Simulation summary

We ran transition-state theory with Eckart tunneling on ωB97M-V//ωB97X-D3(BJ) on the gas-phase conversion of Al(CH3)2Cl to Al(SiCl3)(CH3)2 via silylation by Si2Cl6 with release of SiCl4 (remark: not checked against measurements) and found that its log10 of the reaction efficiency k/k_coll at 100 °C in the high-pressure limit is -25.8, its log10 of the reaction efficiency k/k_coll at 200 °C in the high-pressure limit is -21.6, its log10 of the reaction efficiency k/k_coll at 300 °C in the high-pressure limit is -18.9 and its log10 of the reaction efficiency k/k_coll at 400 °C in the high-pressure limit is -16.9. When the reaction SiCl4* → SiCl3* + Cl* on Si-terminated tetragonal WSi2(112) precovered with 4.8 Cl per nm² (1.24 nm² cell) is calculated with harmonic transition-state theory on RPBE//rev-vdW-DF2 (remark: the barrier may be too high, as the path starts above the reactants' lowest state; the surface itself rearranges; the layer rearranges into a higher form than its reference, and a lower one may exist; the reactant is unbound in this method, so this means little), the log10(kf/s⁻¹) at 200 °C is -19.7, the log10(kf/s⁻¹) at 300 °C is -14.1 and the log10(kf/s⁻¹) at 400 °C is -10.2. We ran r²SCAN on r²SCAN+rVV10 geometries on the adsorbed product of the step O-SiH2I* + O3 → O-SiHI(OOOH)* (earlier: SiH2I2 binds at O-H and loses I as HI) on silanol-terminated SiO2 (α-cristobalite, (101) face) with 4.9 single ≡Si–OH sites per nm² (at a coverage of 0.61/nm²) (remark: the product may have lower forms) and found that its change in vacuum level on adsorption (after minus before) is 0.07 eV. We ran PBEsol (partly with r²SCAN force constants) + T-matrix and Boltzmann transport on vanadium replacing Al in alpha-alumina (zero charge, 2 unpaired e⁻, directional avg.) (remark: the same calculation in r2SCAN missed its lab check; leaves out scattering by the defect's spin or reorientation; sensitive to a small gap between the defect's levels) and found that its κ_lat(300 K) at a defect concentration of 1×10¹⁷ cm⁻³ is 36.5 W m-1 K-1, its κph (T = 300 K, n_def = 1 × 10¹⁸ cm⁻³) is 36.4 W m-1 K-1, its κph (T = 300 K, n_def = 1 × 10¹⁹ cm⁻³) is 36.0 W m-1 K-1, its phonon thermal conductivity at 300 K and a defect density of 1 × 10²⁰ cm⁻³ is 33.0 W m-1 K-1 and its 300 K lattice thermal conductivity at a defect density of 1E21 cm-3 is 22.5 W m-1 K-1. When an Mg atom on the Ga site of a Ga dangling bond backed by three N, near the interface of Si3N4 on the polar faces of GaN (interface 1 (Si3N4 on Ga-polar GaN(0001)), 0.6 Å into the GaN) is calculated with HISS (remark: one site in one model; a hybrid's energy for a metal is a doubtful reference; not checked against measurements), the passivation reaction energy (negative if exothermic) exchanging atoms with hcp Mg and α-Ga (Fermi level at mid-gap of GaN) is -0.68 eV. We ran HSE on the F-F pair (F(O)–F(O)) in cubic yttrium oxide [Ia-3] (charge -1, spin 1/2, about C1 symmetry, nucleus: F with 4 Y at 2.33 to 2.42 Å, 1 F at 2.49 Å and 4 O at 2.58 to 2.65 Å, part of the defect, 4.5 Å from the atom with the most spin) (remark: in a test radical the isotropic part was over 25% off the all-electron value) and found that its ¹⁹F principal hyperfine coupling constant (smallest in magnitude) is -0.30 MHz, its intermediate-magnitude principal value of the ¹⁹F hyperfine tensor is -0.37 MHz, its largest-magnitude principal value of the ¹⁹F hyperfine tensor is 0.64 MHz and its core-polarisation correction to a_iso(¹⁹F) is 0.00 MHz. When a surface Si atom (bonded to 3 Si, and to C of the adsorbate; 1.9 Å below the adsorbate-free surface's top heavy atom) beside reacted ZnMe2 (split into CH3ClZn (with Cl from the slab, with no bond to the surface) and CH3 (on Si)) on (2×1)-reconstructed Si(100) surface with each dimer atom capped by one Cl (at a coverage of 0.85/nm²) is calculated with HSE06 ΔSCF on r²SCAN+rVV10 geometries (remark: its lab check passed, but had no case like this; other products may be lower), the Si 2p3/2 binding energy (referenced to the vacuum level of the adsorbate-free surface, calibrated to one measured line) is 105.22 eV and the Si 2p3/2 relative binding energy (substrate line set to zero) is 0.15 eV. We ran r²SCAN on HSE06 geometries on Mn replacing Ti in anatase titanium dioxide [I41/amd] (+1 charge state, spin-2, near-Cs symmetry) (remark: a lower, rearranged state exists; a state with opposed spins is lower; the ground state is unsure) and found that its total manganese spin population is 2.71 electrons, its total oxygen spin population is 1.26 electrons and its total titanium spin population is 0.02 electrons. We ran RPBE//rev-vdW-DF2 on CH3OH* dissociation to CH2OH* + H* on CO/Ru(10-15) with 8.9 CO species/nm² (in-plane cell area 1.35 nm²) (remark: the barrier may be too high, as the path starts above the reactants' lowest state; the layer rearranges into a higher form than its reference, and a lower one may exist; the search may have missed a lower arrangement of the layer; the reactant is unbound in this method, so this means little) and found that its activation barrier relative to the adsorbed reactant is 0.97 eV. We ran PBEsol on HSE06 geometries on Ir replacing Ge in rutile germanium dioxide (charge +1, spin 1, about D2h symmetry, nucleus: O with 2 Ge at 1.91 Å and 1 Ir at 1.92 Å, 1.92 Å from the atom with the most spin, mean of 2 alike) and found that its isotropic hyperfine parameter a for ¹⁷O is -1.22 MHz, its uniaxial hyperfine constant b of the oxygen-17 nucleus (A∥ = a + 2b) is -8.14 MHz, its electric quadrupole interaction constant eQV_zz/h of O-17 is 6.64 MHz and its net unpaired spin inside the atomic Voronoi polyhedron is 0.137 electrons. We ran r²SCAN on r²SCAN+rVV10 geometries on a Cl atom (bonded to Si; one of 2 alike) of intact adsorbed SiH2Cl2 on β-Si3N4(10-10) surface with 4.5 NH2 and 4.5 NH groups per nm² (at a coverage of 0.76/nm²) and found that its initial-state Bader charge of Cl (no core hole) is -0.80 e, its Bader atomic charge q(Cl) in the core-hole final state, hole charge counted is 0.00 e and its gain in QTAIM electron population of the adsorbate due to the core hole (exaggerates the charge transfer) is 0.14. When the product complex of the gas-phase ligand exchange Ir(hfac)(CO)2 + SiH3N(CH3)2 → Ir(N(CH3)2)(CO)2 + SiH3OC(CF3)(CHC(CF3)(O)) (singlet; hfac: hexafluoroacetylacetonate) is calculated with ωB97X-D3(BJ), the ΔS with respect to the free reactants at 298 K and 1 bar is -208.6 J/(mol K), the internuclear distance R(Ir–Si) of the additional bond between the two reactant fragments is 2.73 angstrom, the order of the additional iridium-silicon bond between the two reacting species from Mayer analysis is 0.22, the internuclear distance R(Ir–H) of the additional bond between the two reactant fragments is 1.71 angstrom, the order of the additional iridium-hydrogen bond between the two reacting species from Mayer analysis is 0.48 and the q_Hirshfeld (first reactant fragment) is -0.04 e. When ligand exchange in water ([Pd(NO3)(H2O)3]⁺ + NO3⁻ ⇄ [Pd(NO3)2(H2O)2] + H2O) (ligand, in any protonation state: nitrate) is calculated with LC-ωPBE-D3(BJ)/SMD//B3LYP-D4 with no outer waters (remark: the same calculation in ωB97M-V/SMD missed its lab check; the method's mean absolute error on like measurements is 10.4 log units), the binding constant expressed as log10 K at 25 °C is 1.5. We ran PBEsol on HSE06 geometries on Si replacing B in hexagonal boron nitride (at the measured lattice, charge 0, spin 1/2, about C3v symmetry, nucleus: Si with 3 N at 1.69 Å, part of the defect and with the most spin) (remark: the isotropic part lacks core polarization) and found that its ²⁹Si Fermi contact term is -757 MHz and its anisotropic HF interaction constant b for ²⁹Si (defined by A∥ = a + 2b) is -57.2 MHz. We ran PBEsol ΔSCF on r²SCAN+rVV10 geometries on an N atom (in C2H6N; bonded to 2 C, and to Hf of the surface; N-C 1.45 to 1.46 Å, N-surface Hf 2.14 Å) of the adsorbed product of the step Hf(NMe2)3* → Hf(NMe2)2* + NMe2* (earlier: Hf(NMe2)4 dissociates at its bond to NMe2) on HfO2(-111) (monoclinic, clean surface) (at a coverage of 0.76/nm²) (remark: not checked against measurements; the product may have lower forms) and found that its N 1s core-electron binding energy shift (ΔCEBE) relative to N coordinated by 2 C and one Hf in the free TDMAH molecule is -0.77 eV. When Pd replacing Hf in CdI2-type hafnium disulfide is calculated with DD-RSH-CAM (remark: less sure for a partly filled d or f shell; a lower state may be missing), the acceptor ionization energy (0/−) is 1.21 eV, the (0/−) CTL below the CBM is 0.86 eV, the (−/2−) CTL above the VBM is 1.64 eV and the (−/2−) CTL below the CBM is 0.42 eV.